{"compound": "Mn2TiBr7", "space_group": "Cm", "method": "r2SCAN", "remark": "the magnetic order is undecided", "largest atomic magnetic moment [Bohr magnetons]": 4.47, "spontaneous magnetization [T]": 0.00, "energy of the lowest non-ferromagnetic order relative to the ferromagnetic state [meV per magnetic atom]": -3}
{"compound": "manganese(III) arsenate (MnAsO4)", "space_group": "C2/c, monoclinic", "method": "r2SCAN+U", "largest atomic magnetic moment [Bohr magnetons]": 3.32, "spontaneous magnetization [T]": 0.66, "energy of the lowest non-ferromagnetic order relative to the ferromagnetic state [meV per magnetic atom]": 3.1}